Computed values

HCl-adsorbed α-quartz SiO$_2$(0001) (2.8 molecules/nm², initially bare with Si–O–Si termination), removal of one surface atom as H2O(g), 1.44 nm² slab cell by HSE06//r2SCAN+rVV10 (remark: not checked against measurements; a rebuilt layer, which a real surface needn't reach; an upper bound) -> energy cost of removal at the easiest site found, with any ligands abstracted from the surface 2.13 eV
slab of W(110) with preadsorbed O (0.50 ML, 2×1 pattern, threefold hollow positions) and 7.1 F atoms subsequently adsorbed per nm², removal of one surface atom as WOF4(g), 1.13 nm² slab cell by r2SCAN+rVV10 (remark: not checked against measurements; a rebuilt layer, which a real surface needn't reach; an upper bound) -> energy cost of removal at the easiest site found, with any ligands abstracted from the surface 5.36 eV
initially bare c-TaN(100), with 5.2 N per nm² each exchanged for 3 F, removal of one surface atom as Ta(g), 0.77 nm² slab cell by RPBE//r2SCAN+rVV10 (remark: not checked against measurements; a rebuilt layer, which a real surface needn't reach; an upper bound; r2SCAN+rVV10's magnetism here may be an artefact; the slab may be too thin; the starting surface has a lower form) -> energy cost of removal at the easiest site found, with any ligands abstracted from the surface 7.91 eV
originally bare ZrN(100) in which 4.8 N per nm² were replaced by 2 O apiece, removal of one surface atom as ZrO2(g), 0.84 nm² slab cell by r2SCAN+rVV10 (remark: not checked against measurements; a rebuilt layer, which a real surface needn't reach; an upper bound) -> energy cost of removal at the easiest site found, with any ligands abstracted from the surface 7.88 eV
initially clean α-Al$_2$O$_3$(1$\bar{1}$02) surface after adsorption of 4.1 HF molecules per nm², removal of one surface atom as H2O(g), 1.22 nm² slab cell by rev-vdW-DF2//r2SCAN+rVV10 (remark: not checked against measurements; an upper bound) -> energy cost of removal at the easiest site found, with any ligands abstracted from the surface 2.39 eV
I-covered Au(100) at a coverage of 5.9 I atoms/nm², starting from the clean surface, removal of one surface atom as AuI3(g), 1.34 nm² slab cell by rev-vdW-DF2//r2SCAN+rVV10 (remark: not checked against measurements; an upper bound) -> energy cost of removal at the easiest site found, with any ligands abstracted from the surface 3.94 eV
Br-covered Mo(100) at a coverage of 2.5 Br atoms/nm², starting from the clean surface, removal of one surface atom as Mo(g), 0.79 nm² slab cell by r2SCAN+rVV10 (remark: not checked against measurements; an upper bound; r2SCAN+rVV10's magnetism here may be an artefact) -> energy cost of removal at the easiest site found, with any ligands abstracted from the surface 6.49 eV
F-covered Rh(111) at a coverage of 5.4 F atoms/nm², starting from the clean surface, removal of one surface atom as Rh(g), 0.75 nm² slab cell by rev-vdW-DF2//r2SCAN+rVV10 (remark: not checked against measurements; an upper bound; r2SCAN+rVV10's magnetism here may be an artefact) -> energy cost of removal at the easiest site found, with any ligands abstracted from the surface 6.56 eV
clean In$_{0.5}$Ga$_{0.5}$As(110) surface after uptake of 12.3 Cl atoms/nm², removal of one surface atom as InCl(g), 1.46 nm² slab cell by RPBE//r2SCAN+rVV10 (remark: not checked against measurements; a rebuilt layer, which a real surface needn't reach; an upper bound; the alloy is an ordered stand-in) -> energy cost of removal at the easiest site found, with any ligands abstracted from the surface 0.71 eV
HBr adsorbed on clean Si(100)-p(2×2) with tilted dimers, 6.8 molecules nm⁻², removal of one surface atom as SiBr3(g), 1.18 nm² slab cell by rev-vdW-DF2//r2SCAN+rVV10 (remark: not checked against measurements; a rebuilt layer, which a real surface needn't reach; an upper bound) -> energy cost of removal at the easiest site found, with any ligands abstracted from the surface 2.99 eV
NH$_2$/H-terminated AlN(10$\bar{1}$0) (NH$_2$ on every top Al, H on every top N) with 8.6 HCl nm⁻² adsorbed, removal of one surface atom as NH3(g), 0.93 nm² slab cell by RPBE//r2SCAN+rVV10 (remark: not checked against measurements; a rebuilt layer, which a real surface needn't reach; an upper bound) -> energy cost of removal at the easiest site found, with any ligands abstracted from the surface 0.60 eV
fluorinated monoclinic ZrO$_2$ (001) slab, 7.5 bridging F per nm², 5.6 O per nm² replaced by 2 F each, removal of one surface atom as ZrF4(g), 1.07 nm² slab cell by HSE06//r2SCAN+rVV10 (remark: not checked against measurements; an upper bound) -> energy cost of removal at the easiest site found, with any ligands abstracted from the surface 1.96 eV